Calculated properties

Within DFT-PBEsol, Mg replacing Zn (Mg(Zn)) in tetragonal spinel ZnV2O4 (on 1 of 4 sublattice sites) (remark: not the ground state) is found to have a density of states within about 0.4 eV of the Fermi level of 0.652 states/eV per atom, a spin polarisation near the Fermi level of 71.42 %, a net spin moment of the cell of 15.2 μB and a largest spin moment on one atom of 1.498 μB. Sb replacing In (Sb(In)) in rock-salt indium monotelluride (with 12.5% antimony) was studied in LAK (remark: doubtful: the k-mesh, or the interpolation on it, may be too coarse), where its density of states within about 0.4 eV of the Fermi level equals 0.449 states/eV per atom. Cu2GeSTe2 (Cm, #8) was studied in r²SCAN+SOC, where its density of states within about 0.4 eV of the Fermi level equals 0.285 states/eV per atom. Within DFT (LDA), SrAsP2 (Cm, #8) is found to have a density of states within about 0.4 eV of the Fermi level of 0.106 states/eV per atom and an energy of mixing from SrP3 and SrAs3 in the C2/m structure of 17.23 meV/atom. Cr substituting for Al in FeAl (Pm-3m) (1 in 16) was studied in DFT-r2SCAN (remark: doubtful), where its density of states within about 0.4 eV of the Fermi level equals 0.599 states/eV per atom, its spin polarisation near the Fermi level equals -37.28 %, its net spin moment of the cell equals 12.05 μB and its largest spin moment on one atom equals 2.134 μB. Ir replacing Pd (Ir(Pd)) in 1T-palladium ditelluride (with 25% iridium) was studied in optPBE-vdW, where its density of states within about 0.4 eV of the Fermi level equals 0.469 states/eV per atom. Cr replacing Ir (Cr(Ir)) in calcium iridate (P6_322, #182) (on 1 of 6 sublattice sites) was studied in MS0, where its density of states within about 0.4 eV of the Fermi level equals 0.324 states/eV per atom, its spin polarisation near the Fermi level equals -49.03 %, its net spin moment of the cell equals 0.999 μB and its largest spin moment on one atom equals 2.027 μB. TiCrIr6 (P4/mmm, #123) was studied in DFT-PBEsol, where its density of states within about 0.4 eV of the Fermi level equals 0.732 states/eV per atom, its spin polarisation near the Fermi level equals 21.46 % and its largest spin moment on one atom equals 0.804 μB. Within DFT-PBEsol, Br replacing C (Br(C)) in perovskite Ti3AlC (with 14.3% bromine) is found to have a density of states within about 0.4 eV of the Fermi level of 0.837 states/eV per atom. Within DFT-r2SCAN, K replacing La (K(La)) (14-fold site) in La4YCu5 (P4/mmm, #123) (with 12.5% potassium) is found to have a density of states within about 0.4 eV of the Fermi level of 0.839 states/eV per atom. Within optB88-vdW, the neutral P vacancy (V(P)) (site 1 of 3) in La2Ir3NiP4 (P-4m2, #115) (supercell size: 40 atoms) is found to have a density of states within about 0.4 eV of the Fermi level of 0.583 states/eV per atom. Within DFT-HSE06, the neutral Pd vacancy (V(Pd)) in HfPd3 (Pm-3m, #221) (supercell size: 32 atoms) (remark: doubtful) is found to have a density of states within about 0.4 eV of the Fermi level of 0.248 states/eV per atom. Within r²SCAN-L, Zr7Te (Fm-3m, #225) is found to have a density of states within about 0.4 eV of the Fermi level of 1.204 states/eV per atom. Sn replacing Al (Sn(Al)) in TiMn2Al (Fm-3m, #225) (on 1 of 8 sublattice sites) was studied in WC, where its density of states within about 0.4 eV of the Fermi level equals 0.725 states/eV per atom, its spin polarisation near the Fermi level equals -77.33 %, its net spin moment of the cell equals 22.65 μB and its largest spin moment on one atom equals 1.694 μB. Li2ScMnS4 (P2/m) was studied in DFT-PBEsol, where its density of states within about 0.4 eV of the Fermi level equals 0.262 states/eV per atom, its spin polarisation near the Fermi level equals 61.59 % and its largest spin moment on one atom equals 3.613 μB. Ta3WB4 (Cm, #8) was studied in DFT-PBEsol, where its density of states within about 0.4 eV of the Fermi level equals 0.286 states/eV per atom and its energy of mixing from WB and TaB in the Cmcm structure equals -11.48 meV/atom. Pd2InGa2 (Cm, #8) was studied in DFT-PBEsol, where its density of states within about 0.4 eV of the Fermi level equals 0.272 states/eV per atom and its energy of mixing from Pd2In3 and Pd2Ga3 in the P-3m1 structure equals 13.61 meV/atom. Ir replacing Ni (Ir(Ni)) in FePt2Ni (P4/mmm, #123) (on 1 of 8 sublattice sites) was studied in optB88-vdW, where its density of states within about 0.4 eV of the Fermi level equals 1.060 states/eV per atom, its spin polarisation near the Fermi level equals -46.52 %, its net spin moment of the cell equals 36.03 μB and its largest spin moment on one atom equals 3.065 μB. Ta replacing Sc (Ta(Sc)) in Sc2MoSi2 (P4/mbm, #127) (on 1 of 12 sublattice sites) was studied in DFT-r2SCAN, where its density of states within about 0.4 eV of the Fermi level equals 0.535 states/eV per atom. Pb replacing Sb (Pb(Sb)) in Hf3Zr3AuSb2 (P31m, #157) (on 1 of 6 sublattice sites) was studied in MS0, where its density of states within about 0.4 eV of the Fermi level equals 0.658 states/eV per atom. NbV3Cu8 (C2/m) was studied in DFT-PBEsol (remark: doubtful: it relaxed to a cell whose proportions differ from the given one's by over 8%), where its density of states within about 0.4 eV of the Fermi level equals 0.785 states/eV per atom and its energy of mixing from NbCu2 and VCu2 in the Immm structure equals 0.863 meV/atom. Within DFT-PBEsol, S replacing P (S(P)) in CaRhP (P2_13, #198) (on 1 of 8 sublattice sites) is found to have a density of states within about 0.4 eV of the Fermi level of 0.321 states/eV per atom. RuFeAl2 (Fm-3m, #225) was studied in r²SCAN+rVV10, where its density of states within about 0.4 eV of the Fermi level equals 0.920 states/eV per atom, its spin polarisation near the Fermi level equals -77.42 % and its largest spin moment on one atom equals 1.585 μB. Ti2MoC2N (Imm2) was studied in TM, where its density of states within about 0.4 eV of the Fermi level equals 0.374 states/eV per atom. Within DFT-PBEsol, the neutral Ge vacancy (Vac(Ge)) in A15 V3Ge (Pm-3n, #223) (supercell size: 32 atoms) is found to have a density of states within about 0.4 eV of the Fermi level of 1.340 states/eV per atom. Within r²SCAN+SOC, a neutral Ta-on-Mo antisite defect (Ta(Mo)) in TaNbMoP3 (Cm, #8) (supercell size: 36 atoms) is found to have a density of states within about 0.4 eV of the Fermi level of 0.337 states/eV per atom. SrNiS3 (P6_3/mmc, #194) was studied in DFT-PBEsol, where its density of states within about 0.4 eV of the Fermi level equals 0.567 states/eV per atom and its highest zone-centre vibration of the computed cell equals 358.3 cm⁻¹. Within r²SCAN+SOC, Ga3Bi (P4mm, #99) (remark: doubtful) is found to have a density of states within about 0.4 eV of the Fermi level of 0.438 states/eV per atom. Within r²SCAN+D3(BJ)-ATM, a neutral Hf interstitial (Hf(i)) in Hf5Zn (P4/mmm, #123) (supercell size: 24 atoms) is found to have a density of states within about 0.4 eV of the Fermi level of 1.036 states/eV per atom. As replacing Cu (As(Cu)) in rhombohedral LaCuO3 (with 25% arsenic) was studied in DFT-HSE06, where its density of states within about 0.4 eV of the Fermi level equals 0.182 states/eV per atom. Sn replacing Ge (Sn(Ge)) in CaLaPd4Ge2 (P-6m2, #187) (on 1 of 8 sublattice sites) was studied in DFT-PBEsol, where its density of states within about 0.4 eV of the Fermi level equals 0.573 states/eV per atom. Within DFT-HSE06, ordered In1.5Ga1.5N2As (Cm, #8) is found to have a density of states within about 0.4 eV of the Fermi level of 0.053 states/eV per atom.